Simulation summary

## Tl2Sn2S5 [C2/c]
the study of doping limits (r2SCAN+rVV10, against HSE06's band edges) results
n-type doping limit (E_CBM − EF): 0.20 eV
p-type doping limit relative to the valence band maximum: 0.31 eV
larger of the n-type and p-type doping limits: 0.31 eV

## triclinic Mo12CrFe7O48 [P1]
r2SCAN+U results
calculated density: 3.55 g/cc
decomposition energy (negative if stable): 0 meV per atom

## rhombohedral NiCuF6 [R-3]
r2SCAN+U+rVV10 results
average volume per atom: 10.9 A^3/atom

## Ga7Se10 [R32], (10-10) surface, slab: large
the study of adsorption in HSE06 (starting from r2SCAN's structures) results
ΔE_ads(CO) at the HSE06 level: -0.44 eV